{"formula": "bare m-HfO2(-111) surface", "case": "ordered monolayer of the phosphonic acid C12H27O3P (R-PO(OH)2 → RPO3H* + H*, R = dodecyl, H* on a surface anion), 2.29 molecules per nm², 1 per cell", "xc": "rev-vdW-DF2", "remark": "this kind of calculation missed its lab check; protons moved, so the layer isn't quite the equation's product", "monolayer thickness (from the uncoated surface's top atom to the molecules', not counting H) [Å]": 8.4}
{"formula": "α-cristobalite SiO2(101) surface with 4.9 single silanol groups per nm²", "case": "ordered monolayer of the aminosilane C15H35NSi (O-H* + R-SiMe2(NMe2) → O-SiMe2R* + HNMe2, R = undecyl), 2.45 molecules per nm², 2 per cell", "xc": "rev-vdW-DF2", "remark": "this kind of calculation missed its lab check", "monolayer thickness (from the uncoated surface's top atom to the molecules', not counting H) [Å]": 8.9}
{"formula": "bare Mo(110) substrate", "case": "ordered monolayer of the thiol C12H23F3S (R-SH → RS* + ½ H2, R = 12,12,12-trifluorododecyl), 3.58 molecules per nm², 1 per cell", "xc": "rev-vdW-DF2", "remark": "this kind of calculation missed its lab check", "monolayer thickness (from the uncoated surface's top atom to the molecules', not counting H) [Å]": 13.4}
{"formula": "bare Ag(111)", "case": "ordered monolayer of the thiol C6H6S (R-SH → RS* + ½ H2, R = phenyl), 3.97 molecules per nm², 2 per cell", "xc": "rev-vdW-DF2", "remark": "this kind of calculation missed its lab check; without the metal adatoms that real thiolates bind", "monolayer thickness (from the uncoated surface's top atom to the molecules', not counting H) [Å]": 5.4}
{"formula": "bare W(110) substrate", "case": "ordered monolayer of the thiol C6H5F9S (R-SH → RS* + ½ H2, R = 1H,1H,2H,2H-perfluorohexyl), 2.36 molecules per nm², 1 per cell", "xc": "rev-vdW-DF2", "remark": "this kind of calculation missed its lab check", "monolayer thickness (from the uncoated surface's top atom to the molecules', not counting H) [Å]": 7.7}
{"formula": "bare Ru(0001)", "case": "ordered monolayer of the alcohol C12H26O (R-OH → RO* + ½ H2, R = dodecyl), 3.97 molecules per nm², 1 per cell", "xc": "rev-vdW-DF2", "remark": "this kind of calculation missed its lab check", "monolayer thickness (from the uncoated surface's top atom to the molecules', not counting H) [Å]": 12.5}
{"formula": "bare Cu(111) substrate", "case": "ordered monolayer of the thiol C7H8S (R-SH → RS* + ½ H2, R = benzyl), 3.64 molecules per nm², 1 per cell", "xc": "rev-vdW-DF2", "remark": "this kind of calculation missed its lab check; without the metal adatoms that real thiolates bind", "monolayer thickness (from the uncoated surface's top atom to the molecules', not counting H) [Å]": 6.1}
{"formula": "bare rutile SnO2(110)", "case": "ordered monolayer of the thiol C8H18S (R-SH → RS* + H*, R = octyl, H* on a surface anion), 4.66 molecules per nm², 2 per cell", "xc": "rev-vdW-DF2", "remark": "this kind of calculation missed its lab check; sensitive to the slab's thickness; the slab's gap closes, so charge may pass between its sides", "monolayer thickness (from the uncoated surface's top atom to the molecules', not counting H) [Å]": 10.0}
{"formula": "bare Ta(110) substrate", "case": "ordered monolayer of the phosphonic acid C4H11O3P (R-PO(OH)2 → RPO3H* + ½ H2, R = butyl), 3.72 molecules per nm², 2 per cell", "xc": "rev-vdW-DF2", "remark": "this kind of calculation missed its lab check", "monolayer thickness (from the uncoated surface's top atom to the molecules', not counting H) [Å]": 6.3}
{"formula": "bare α-Al2O3(0001)", "case": "ordered monolayer of the carboxylic acid C12H22O2 (R-COOH → RCOO* + H*, R = undec-10-enyl, H* on a surface anion), 3.41 molecules per nm², 2 per cell", "xc": "rev-vdW-DF2", "remark": "this kind of calculation missed its lab check", "monolayer thickness (from the uncoated surface's top atom to the molecules', not counting H) [Å]": 11.3}
{"formula": "bare Co(0001) substrate", "case": "ordered monolayer of the phosphonic acid C12H27O3P (R-PO(OH)2 → RPO3H* + ½ H2, R = dodecyl), 3.17 molecules per nm², 1 per cell", "xc": "rev-vdW-DF2", "remark": "this kind of calculation missed its lab check", "monolayer thickness (from the uncoated surface's top atom to the molecules', not counting H) [Å]": 11.4}
{"formula": "bare TiN(100)", "case": "ordered monolayer of the thiol C12H10S (R-SH → RS* + ½ H2, R = biphenyl-4-yl), 3.74 molecules per nm², 1 per cell", "xc": "rev-vdW-DF2", "remark": "this kind of calculation missed its lab check", "monolayer thickness (from the uncoated surface's top atom to the molecules', not counting H) [Å]": 8.7}